Computed values

Crystal & Space group & Case & Method & Result & observed \\
\hline
Bi₂HgO₄ & C2/m & - & r2SCAN+D4 & ΔH_f -1.05 eV per atom & - \\
CsNO₂ & Amm2 & - & r2SCAN+rVV10 & ρ 3.72 g cm⁻³; ΔE vs. competing phases 20 meV per atom; cohesive energy (E_coh) 3.85 eV per atom & CsNO2 (cubic, Pm-3m): density 3.5 g/cm³ \\
AcAl2Si2 & I4/mmm & wavelength: 555, thickness: 10 & PBEsol, from the optical spectrum & plasma frequency of the Drude term 5.80 eV & - \\
Tc₃Al & P6₃/mmc & - & r²SCAN & ΔH_f -0.10 eV per atom & - \\